Simulation summary

With DFT-HSE06, we obtain for the Si–Ti complex (Si_{Al}–Ti_{Al}) in wurtzite aluminium nitride (charge -1, spin 3/2, about C1 symmetry, nucleus: Al with 4 N at 1.85 to 1.91 Å, 5.24 Å from the atom with the most spin) a ²⁷Al quadrupolar coupling constant of -3.35 MHz, a ηQ of 0.68, a Voronoi spin population of the atom of 0.017 electrons, a s-orbital spin population in the atom's PAW sphere of 0.006 electrons, a Np↑ − Np↓ in the atom's PAW sphere of 0.005 electrons and a Nd↑ − Nd↓ in the atom's PAW sphere of 0.001 electrons.
Calculations on Ga on Al's site next to La on Al's site in α-Al2O3 in R-3c (charge +2, spin 1, about C1 symmetry, nucleus: Al with 6 O at 1.78 to 2.24 Å, 6.63 Å from the atom with the most spin) with DFT-HSE06 yield a ²⁷Al quadrupolar coupling constant of -7.65 MHz, a ηQ of 0.84, a Voronoi spin population of the atom of -0.006 electrons, a s-orbital spin population in the atom's PAW sphere of -0.002 electrons, a Np↑ − Np↓ in the atom's PAW sphere of -0.004 electrons and a Nd↑ − Nd↓ in the atom's PAW sphere of -0.001 electrons.